Lu6PtBi2 [P-62m], (10-10) surface / DFT (r2SCAN) / work function Φ 3.30 eV
Mn6Co6Ga3Ge (01-12) [#166] / DFT (r2SCAN) / work function Φ 3.94 eV
LaAu2Zn3 (11-21) [#191] / DFT (r2SCAN) / work function Φ 3.70 eV
Nb5Si4 (210) [#92] / DFT (r2SCAN) / work function Φ 4.24 eV
Ti8ON3 [P2/m], (111) surface / DFT (r2SCAN) / work function Φ 3.20 eV
ScNiCu (130) [#63], spin polarisation off / DFT (r2SCAN) / work function Φ 3.82 eV
Lu4SiSe3 (100) [#139] / DFT (r2SCAN) / work function Φ 2.87 eV
Ni4Ge3Si [P21/m], (10-2) surface, no spin / DFT (r2SCAN) / work function Φ 4.96 eV
La3Ir (021) [#62] / DFT (r2SCAN) / work function Φ 2.79 eV
ThMo2Si2C (001) [#123] / DFT (r2SCAN) / work function Φ 3.00 eV
Co2TiSi (331) [#225] / DFT (r2SCAN) / work function Φ 3.88 eV
BiZr2O2 (105) [#139] / r2SCAN+rVV10 / work function Φ 4.16 eV
SrCo2In9 [P6/mmm], (10-10) surface, no spin / DFT (r2SCAN) / work function Φ 3.40 eV
CaMg4Ir (101) [#51] / DFT (PBEsol) / work function Φ 3.12 eV
Au2Cd3In (110) [#26] / DFT (r2SCAN) / work function Φ 3.93 eV
Zr3TlN (110) [#221] / DFT (r2SCAN) / work function Φ 3.09 eV